Computed values

Co4P4Te3Se (space group #7); SOGGA; alloy formation enthalpy from the Pbca parent compounds CoPSe and CoPTe: 18.69 meV/atom